Computed values

Crystal; System; Theory; Remark; Post-adsorption work function φ [eV]
H_fcc/Ru(0001) at θ_H = 1; reacted C2H2 (turned into C2H3 (with H from the slab, on Ru)), at a coverage of 0.99/nm²; r²SCAN on r²SCAN+rVV10 geometries; other products may be lower; 4.55
(2×2) phase of fcc-site O on Ir(111) at 1/4 ML coverage; intact adsorbed SiCl4, at a coverage of 0.98/nm²; r²SCAN on r²SCAN+rVV10 geometries; at best metastable, as a reacted form is lower; 5.20
0.5 ML O(3-fold hollow)/Mo(110)-(2×1); intact adsorbed 1,2,4-triazole, at a coverage of 0.89/nm²; r²SCAN on r²SCAN+rVV10 geometries; -; 4.54